Calculated properties

[MACE-MPA-0 (machine-learned potential)] CuAu-ordered GaAlAs₂ [P4̄m2, tetragonal]: E_f = -0.42 eV atom⁻¹
[LDA] KH2PO3S [Cm]: E_f = -1.76 eV atom⁻¹
[PET-OMAD-S (machine-learned potential)] Cd₃PAs [Cmme, orthorhombic]: E_f = 0.14 eV atom⁻¹
[vdW-DF2] CuSbCl₄ [P2/m, monoclinic]: E_f = -1.05 eV atom⁻¹
[PW91] PbGe2Te3 [P-3m1] (remark: doubtful: it includes the strain energy of another functional's geometry): E_f = -0.17 eV atom⁻¹
[PBE+D3(BJ)] Ag₅FBr₄ [I4/mmm, tetragonal] (remark: doubtful: it includes the strain energy of another functional's geometry): E_f = -0.47 eV atom⁻¹
[r2SCAN] Fe7Co [Cmmm]: E_f = -0.06 eV atom⁻¹
[PET-OMat-S (machine-learned potential)] ReSn₂S₃Se₃ [P3m1, trigonal] (remark: doubtful: it includes the strain energy of another functional's geometry): E_f = -0.21 eV atom⁻¹